We ran r2SCAN+SOC on LaAuGa6 (#123) (at 15 GPa) and found that its density of electronic states g(E) within roughly 0.2 eV on either side of the Fermi level is 0.235 states/eV per atom.

When Sc2HfCu (#123) (+1% uniaxial strain along [001]) is calculated with LDA, the density of electronic states g(E) within roughly 0.2 eV on either side of the Fermi level is 1.079 states/eV per atom and the mean carrier speed at the Fermi energy is 2.727 10⁵ m/s.

When Sb2AlP2As (#164) is calculated with HSE06 (remark: doubtful: the k-mesh, or the interpolation on it, may be too coarse), the density of electronic states g(E) within roughly 0.2 eV on either side of the Fermi level is 0.334 states/eV per atom.

When Lu2HfN3 (P-3m1) (on the lattice of Y2HfN3) is calculated with mTASK, the density of electronic states g(E) within roughly 0.2 eV on either side of the Fermi level is 0.151 states/eV per atom.

When Fe3Ni3Sb2As (#174) is calculated with PBEsol+SOC (remark: not the ground state), the density of electronic states g(E) within roughly 0.2 eV on either side of the Fermi level is 0.894 states/eV per atom, the maximum atom-resolved spin moment is 2.475 μ_B and the maximum absolute m_orb over all atomic sites is 0.084 μ_B.

We ran r2SCAN-L on KVF2Cl2 (#123) and found that its density of electronic states g(E) within roughly 0.2 eV on either side of the Fermi level is 0.483 states/eV per atom, its spin polarization around the Fermi energy is 100 % and its maximum atom-resolved spin moment is 1.852 μ_B.

We ran PBEsol on CaPtAuIn (#160) (on the lattice of SrPtAuIn) and found that its density of electronic states g(E) within roughly 0.2 eV on either side of the Fermi level is 0.459 states/eV per atom, its mean carrier speed at the Fermi energy is 7.377 10⁵ m/s, its direction-averaged Drude plasma frequency is 5.839 eV, its ab-plane unscreened plasma frequency is 6.680 eV, its ωp ∥ c is 3.609 eV and its directionally averaged resistivity–mean free path product is 12.69 10⁻¹⁶ Ω m².

We ran r2SCAN on La2Sc3P4As (Imm2) and found that its density of electronic states g(E) within roughly 0.2 eV on either side of the Fermi level is 0.082 states/eV per atom.